{"formula": "SrCaHgSbAs", "sg": "Cmc21", "xc": "r2SCAN with spin-orbit coupling", "Rashba coefficient of the conduction edge in r2SCAN [eV Å]": 1.20, "share of the conduction edge's spins on one axis in r2SCAN [%]": 91, "overall share of the conduction edge's spins on one axis in r2SCAN [%]": 90, "valley splitting of the valence edge in r2SCAN [meV]": 0.000}
{"formula": "Pb2Cs2Si4O11", "sg": "#5", "xc": "r2SCAN with spin-orbit coupling", "Rashba coefficient of the conduction edge in r2SCAN [eV Å]": 0.03, "valley splitting of the valence edge in r2SCAN [meV]": 0.000}
{"formula": "BiZnCaSrAs", "sg": "#36", "xc": "r2SCAN with spin-orbit coupling", "Rashba coefficient of the conduction edge in r2SCAN [eV Å]": 2.15, "share of the conduction edge's spins on one axis in r2SCAN [%]": 99, "overall share of the conduction edge's spins on one axis in r2SCAN [%]": 97, "valley splitting of the valence edge in r2SCAN [meV]": 0.000}
{"formula": "In2TeSe2", "sg": "#9", "xc": "r2SCAN with spin-orbit coupling", "Rashba coefficient of the conduction edge in r2SCAN [eV Å]": 0.29, "share of the conduction edge's spins on one axis in r2SCAN [%]": 79, "overall share of the conduction edge's spins on one axis in r2SCAN [%]": 79, "valley splitting of the valence edge in r2SCAN [meV]": 0.000}